Simulation summary

- HfO2(-111) (monoclinic, clean surface), reacted trisilylamine (split into SiH3 (on O) and H6NSi2 (on Hf)), surface coverage 0.76 nm⁻²: r²SCAN on r²SCAN+rVV10 geometries (remark: other products may be lower) shift of the vacuum level by the adsorbate (relative to the adsorbate-free surface) -0.11 eV
- amorphous SiO2 after drying, with 1.4 free OH/nm² and exposed, strained Si centers, intact adsorbed Hf(MeCp)2Me(OMe), surface coverage 0.69 nm⁻²: r²SCAN on r²SCAN+rVV10 geometries (remark: one small patch, and a learned potential made the glass; the surface is metastable, as it has a lower form) shift of the vacuum level by the adsorbate (relative to the adsorbate-free surface) -0.51 eV
- hydroxylated anatase TiO2(001), with 4.7 terminal OH per nm², adsorbed product of the step O-H* + Ti(NMe2)4 → O-Ti(NMe2)3* + HNMe2, coverage 0.78 per nm²: r²SCAN on r²SCAN+rVV10 geometries (remark: the real surface's full reconstruction is left out; the product may have lower forms) shift of the vacuum level by the adsorbate (relative to the adsorbate-free surface) -0.66 eV
- β-Si3N4(0001) with 6.0 F and 6.0 NH per nm², reacted AlMe3 (split into C2H6AlF (with F from the slab, with no bond to the surface) and CH3 (on Si)), surface coverage 0.67 nm⁻²: r²SCAN on r²SCAN+rVV10 geometries (remark: other products may be lower) shift of the vacuum level by the adsorbate (relative to the adsorbate-free surface) -0.40 eV
- H-covered Si(100)-p(2×1) with all dimers doubly occupied (one H per dimer Si), reacted CH2 (turned into CH3 (with H from the slab, on Si)), surface coverage 0.85 nm⁻²: r²SCAN on r²SCAN+rVV10 geometries (remark: other products may be lower) shift of the vacuum level by the adsorbate (relative to the adsorbate-free surface) -0.16 eV
- clean (100)-oriented MgO surface, intact adsorbed SiH3(NiPr2), surface coverage 0.71 nm⁻²: r²SCAN on r²SCAN+rVV10 geometries shift of the vacuum level by the adsorbate (relative to the adsorbate-free surface) 0.21 eV
- bare α-Al2O3(0001), reacted ZnMe2 (split into CH3Zn (on O) and CH3 (on Al)), coverage 0.73 per nm²: r²SCAN on r²SCAN+rVV10 geometries (remark: other products may be lower) shift of the vacuum level by the adsorbate (relative to the adsorbate-free surface) 0.72 eV
- bare Cu2O(111), adsorbed product of the step HfCl4 → HfCl3* + Cl*, coverage 0.81 per nm²: r²SCAN on r²SCAN+rVV10 geometries (remark: another termination may be more stable; the surface is metastable, as it has a lower form; the product may have lower forms) shift of the vacuum level by the adsorbate (relative to the adsorbate-free surface) 0.84 eV
- bare bixbyite In2O3(111), adsorbed product of the step HfCl4 → HfCl3* + Cl*, coverage 0.56 per nm²: r²SCAN on r²SCAN+rVV10 geometries (remark: the product may have lower forms) shift of the vacuum level by the adsorbate (relative to the adsorbate-free surface) 0.90 eV
- monoclinic ZrO2(-111) hydroxylated to 4.5 bridged OH groups/nm², reacted HBr (split into Br (on Zr) and H (on O)), surface coverage 0.75 nm⁻²: r²SCAN on r²SCAN+rVV10 geometries (remark: other products may be lower) shift of the vacuum level by the adsorbate (relative to the adsorbate-free surface) 0.36 eV
- hydroxylated wurtzite ZnO(0001) with a bridging OH density of 5.6 × 10¹⁴ cm⁻², reacted SiCl4 (split into Cl3Si (on O) and Cl (on Zn)), surface coverage 0.92 nm⁻²: r²SCAN on r²SCAN+rVV10 geometries (remark: the slab has an unscreened polarization field; other products may be lower) shift of the vacuum level by the adsorbate (relative to the adsorbate-free surface) 1.74 eV